Crystal, System, Functional, Remark, Result
"ZrCl4 on the bare In2O3(111) surface, bixbyite structure", "intact molecule, surface coverage 0.56 nm^-2", HSE06-D3//r2SCAN+rVV10, "not checked against measurements; partly dissociated, with a bond stretched by over 18%; at best metastable, as a reacted form is lower in r2SCAN+rVV10", "adsorption energy, defined as E(adsorbate/surface) − E(surface) − E(free adsorbate) -3.08 eV"
splitting of CH2C(CH)CH2* into CH2CCH2* + CH* on the mixed aluminum/rhodium-terminated RhAl(110) surface, -, r2SCAN+rVV10//rev-vdW-DF2, not checked against measurements, reaction energy with each species adsorbed separately 0.41 eV
an isolated pair of neutral Y and Ru atoms, "lowest electronic state found, positive if the Ru end is positive", scalar-relativistic r2SCAN, -, dipole moment function μ(R) at R = 0.3 Å 2.18 D; dipole moment function μ(R) at R = 0.35 Å 3.08 D; dipole moment function μ(R) at R = 0.4 Å -2.27 D; dipole moment function μ(R) at R = 0.45 Å -0.87 D; dipole moment function μ(R) at R = 0.5 Å 0.58 D; dipole moment function μ(R) at R = 0.6 Å -2.25 D
gas-phase reaction SnH → Sn + H, -, a collision-limit estimate on ωB97M-V//PBE0-D3(BJ), not checked against measurements; spin-orbit coupling is treated only roughly, "log10 k∞ (s⁻¹), upper bound, 200 °C -11.9; log10 k∞ (s⁻¹), upper bound, 300 °C -7.3; log10 k∞ (s⁻¹), upper bound, 400 °C -4.0"
m-HfO2, "Ti substitutional on Hf, total spin moment of 1 μB in the -1 charge state and 2 μB in the -2 charge state", DD-r2SCAN, the host also self-traps holes; such values missed their lab check, emission bandwidth at 0 K for hole capture by a center of charge -2 0.58 eV
gas-phase dissociative ionization e⁻ + Me2S → CH3SCH2 + H⁺ + 2 e⁻, parent molecule: dimethyl sulfide, B2GP-PLYP-D3(BJ)//ωB97X-D3(BJ), not checked against measurements, thermodynamic threshold (T = 0 K) 17.45 eV
gas-phase reaction LaH3 → LaH2 + H, -, PBE0-D3(BJ), not checked against measurements, "BDE_298 278.9 kJ mol⁻¹; ΔrS(298 K, 1 bar) 110 J/(mol K)"
gaseous Mo(NtBu)2H(NMe2), -, PBE0-D3(BJ), -, "shortest Mo-N distance, centre to ligand 1.734 angstrom; longest Mo-N bond length, centre to ligand 1.945 angstrom; Mo-H bond distance, center to ligand 1.716 angstrom; intrinsic atomic orbital partial charge on the central molybdenum 1.23 e; QTAIM charge on the central Mo 2.12 e"
CH_ad → Cad + H_ad on the (111) surface of Cu, -, rev-vdW-DF2, not checked against measurements, reaction energy with each species adsorbed separately 1.25 eV
B at the Σ5 [001] symmetric tilt grain boundary with (210) boundary plane in fcc Ir, "interstitial occupancy, solute areal density of 6.05×10¹⁴ cm⁻²", LAK + Landauer transport, the same calculation in r2SCAN missed its lab check on pure metals' clean boundaries; the solute changed the boundary's structure; may not be converged, change in specific resistance relative to the clean grain boundary 0.529 fΩ m²; Sharvin-corrected specific resistance 1.01 fΩ m²; electron reflection coefficient R (mean) 67.2 %; specific Landauer conductance (per unit area) 0.6631 ×10¹⁵ S/m²
α-cristobalite SiO2(101) with 4.9 Q³ silanols/nm², "N atom (in a molecule with no bond to the surface; bonded to 2 H and C; accepting an H bond from O, donating an H bond to O) of intact adsorbed BuNH2, coverage 0.61 × 10¹⁴ cm⁻²", PBEsol ΔSCF on r2SCAN+rVV10 geometries, "its lab check passed, but had no case like this", "N 1s binding energy (referenced to the vacuum level of the adsorbate-free surface, calibrated to one measured line) 405.35 eV"
"amorphous multicomponent oxide with In, Ga and Zn cations in a mole ratio of 1:3:6", "Zn atom (bonded to 4 O; 2.23 Å from the defect) at an O vacancy (charge +2; the missing O was bonded to 1 In and 3 Zn; nearest metals Zn at 2.2 Å, In at 2.4 Å, Zn at 2.8 Å, Ga at 3.0 Å and Zn at 3.0 Å)", LAK on r2SCAN geometries, such values missed their lab check; a learned potential made the glass, QCC C_Q for Zn-67 16.8 MHz
adsorbed layer of CHC on Si-terminated NbSi2(10-12), A = 1.53 nm², optB88-vdW//rev-vdW-DF2, not checked against measurements; the surface itself rearranges; lies above a mixture of thinner and denser layers in rev-vdW-DF2, "E_form per adsorbate (mean, 9.8 nm⁻², reference states CH4(g), H2(g)) 3.15 eV"
aqueous cleavage of the Si-Si bond of SiF-Si across the dimer of a nine-atom cage cut from Si(100) and capped with H (a cluster model of silicon) by F⁻, "extra explicit waters: 3, etchant: 1 M, mechanism: associative", ωB97M-V/SMD//B3LYP-D4, this method missed its lab check, "electronic energy of the pre-reaction complex with respect to the separated reactants -25.6 kJ mol⁻¹; electronic energy of the first transition state (Si-F bond formation) relative to the separated reactants -36.5 kJ mol⁻¹; electronic energy change from the separated reactants to the first intermediate (adduct) -49.8 kJ mol⁻¹; electronic energy change from the isolated reactants to the second intermediate (bond cleaved, center bearing a new group) -40.3 kJ mol⁻¹; electronic energy of the third intermediate relative to the separated reactants (with the bond broken and a new group on the center) -46.3 kJ/mol; electronic energy of TS4 (H transfer) relative to the separated reactants -22.4 kJ mol⁻¹"
c-BP, "Sb substitutional on B, neutral defects at 1e20 cm⁻³", r2SCAN + T-matrix and Boltzmann transport, "this method missed its lab check; rough, as its electronic state depends on the k-points", average phonon-defect scattering rate at 1.5 THz due to the mass difference only 0.54 ns⁻¹; average phonon-defect scattering rate at 2 THz due to the mass difference only 2.1 ns⁻¹; average phonon-defect scattering rate at 3 THz due to the mass difference only 22 ns⁻¹; average phonon-defect scattering rate at 4 THz due to the mass difference only 310 ns⁻¹; average phonon-defect scattering rate at 6 THz due to the mass difference only 120 ns⁻¹; average phonon-defect scattering rate at 8 THz due to the mass difference only 75 ns⁻¹
"wz-AlN:Zn,Mo with 6.25% Zn and 2.08% Mo as percentages of all cation sites", "cell and ions relaxed to zero stress, single Al44Zn3MoN48 SQS cell", GGA-PBEsol, -, static dielectric tensor component ε11 = ε22 at constant strain (3 ∥ c) 8.96; static dielectric constant along c at fixed strain 11.20
"amorphous multicomponent oxide with In, Ga and Zn cations in a mole ratio of 1:3:2", "In atom (neighbours O at 2.03, 2.03, 2.04 and 2.09 Å; nearest metal Zn at 2.91 Å; 4.6 Å from the defect) at an O vacancy (charge +1; the missing O was bonded to 2 Ga and 1 Zn; nearest metals Ga at 1.9 Å, Ga at 1.9 Å, Zn at 2.8 Å, Ga at 3.2 Å and Ga at 3.3 Å)", r2SCAN meta-GGA, not checked against measurements; a learned potential made the glass; this method's Ga and In couplings were 30 to 70% too small in two measured radicals; the isotropic part lacks core polarization; this form is never the stable one in HSE06, isotropic hyperfine constant A_iso of ¹¹⁵In 40.0 MHz; weakest principal hyperfine coupling to the indium-115 nucleus 35.5 MHz; principal ¹¹⁵In hyperfine coupling constant of intermediate magnitude 35.7 MHz; ¹¹⁵In A-tensor principal value (largest by absolute value) 48.8 MHz
a-InGaZnO4 (cooling rate 3 K/ps), "O atom (bonded to 1 In, 1 Ga and 1 Zn; 2.86 Å from the defect) at interstitial H (charge -1; as a hydroxyl; nearest metals Ga at 2.4 Å, Ga at 2.5 Å, Zn at 2.5 Å, Ga at 2.8 Å and In at 2.8 Å)", LAK on r2SCAN geometries, "such values missed their lab check; a learned potential made the glass; the structure isn't a minimum in HSE06; metals trap two of the electrons, and in HSE06 such forms are almost never as stable as charge +1; includes a lasting rearrangement of the glass", ¹⁷O quadrupole coupling constant (C_Q) 4.47 MHz
CH2 adsorbed on Al-terminated RuAl(100) precovered with 5.6 CH3 per nm², 1.07 nm² cell, RPBE//rev-vdW-DF2, the same calculation in rev-vdW-DF2 missed its lab check on clean surfaces, formation energy relative to CH4(g) and H2(g) 1.93 eV; adsorption energy relative to that on the clean surface (positive = destabilized) 0.60 eV
oxygen vacancy in 2:1:2 amorphous In-Ga-Zn oxide (In:Ga:Zn cation ratio), mean of the values at the individual sites, HSE06 (relaxed in HSE06), "a learned potential made the glass; not checked against measurements; the RPA puts such levels lower in energy; leaves out sites that trap nothing, so probably too deep for the whole film; some of its traps are shallow in r2SCAN, and may ionise in a larger cell", "trap depth Ec − Et (0/2+) -0.28 eV; Ec − E(+2/0), both charge states taken after any downhill hop -0.41 eV; +2/0 charge transition level below the conduction-band edge, without any site change between charge states 0.04 eV"
surface reaction CH2OH_ads → HCHO_ads + H_ads on single-crystal Pt(111), -, rev-vdW-DF2, not checked against measurements, reaction energy with each species adsorbed separately 0.37 eV
reaction Mo(N(CH3)2)* → Mo(CH3NCH2)* + H* on Si-terminated Mo5Si3(110), -, rev-vdW-DF2, "this method missed its lab check; the barrier may be too low, as DFT didn't follow the whole path", activation energy (Ea) relative to the adsorbed reactant state 0.80 eV
beta-Ga2O3, "F–vacancy pair moving on the O sublattice, path: the lowest for long-range travel along one line, charge +1", r2SCAN meta-GGA, a rival form or path lies close; not checked against measurements, "lowest principal value of the migration dipole tensor, P_saddle − ⟨P_ground⟩ with the ground state averaged over its orientations (positive when it dilates the lattice) -4.6 eV; second-largest eigenvalue of the migration dipole tensor P_sad − ⟨Pgs⟩, ground state averaged over its orientations, positive sign for dilation 5.9 eV; largest eigenvalue of ΔPij = Pij(saddle) − ⟨Pij(ground state)⟩ averaged over orientations (positive for lattice expansion) 18.6 eV"
non-crystalline In-Zn oxide of metal composition In:Zn = 1:5, "H atom (neighbours Zn at 1.64 Å (which has 3 O), Zn at 1.71 Å (3 O); nearest O at 2.54 and 2.58 Å) at interstitial H (charge -1; as H on metal; nearest metals Zn at 1.6 Å, Zn at 1.7 Å, Zn at 2.4 Å, Zn at 2.6 Å and Zn at 3.1 Å)", r2SCAN meta-GGA, "such values missed their lab check, which had only other elements; a learned potential made the glass; usually not the lowest form at this charge", ²H NMR quadrupolar coupling parameter C_Q 0.077 MHz; quadrupolar asymmetry parameter ηQ 0.10